First-principles data

| Crystal | Space group | Method | Result |
|---|---|---|---|
| orthorhombic ScMnRbSe₃ | Cmcm | r²SCAN+rVV10 | band center ε_4p − E_VBM of occupied Se states -2.18 eV |
| monoclinic Ca₃Ge₂As₄ | P2₁/c | r2SCAN | band center ε_4p − E_VBM of occupied As states -2.05 eV |